r2SCAN ΔSCF predicts that a metal with a share of the trapped electrons at an O vacancy holding one H (charge -1; with two electrons trapped on metals) in low-density amorphous InGaZnO$_{4}$ (4.75 g/cm³) (remark: not checked against measurements; a learned potential made the glass; without the cell's charged background, about 0.2 eV higher per unit of positive charge; some sites may ionize in a larger cell; most sites are probably less stable than at charge +1) has a site-averaged Zn 2p CLS (4 Zn sites, site BE minus mean Zn BE in the defect-free film) of -0.22 eV, a lower end of the range of Zn 2p binding-energy shifts ΔE$_{b}$ at 4 Zn sites (zero at the Zn mean of the film without defects) of -0.87 eV and a Zn 2p binding energy minus its mean over Zn atoms in the defect-free film, highest of 4 sites where the atom in question is Zn of 0.43 eV.